Calculated properties

* tetragonal Mg$_5$Rh$_4$In [P4/mmm]: r²SCAN free-carrier plasma energy without interband screening 5.71 eV, minimum principal-axis bare plasma energy ħω_p,min 4.48 eV, energy of the lowest plasmon mode 7.57 eV, −ε$_1$/ε$_2$ at 633 nm 0.67, fraction of incident sunlight absorbed by an opaque specimen 30 %, fraction of daylight transmitted by a 10-nm-thick film 29 %